Calculated properties

- Nb11W [Immm], +0.75% uniaxial strain along [010]: r2SCAN meta-GGA volume 18 Å³ per atom
- Li2ThBi2 [P-3m1], at a pressure of 3 GPa: HSE12+SOC volume 26 Å³ per atom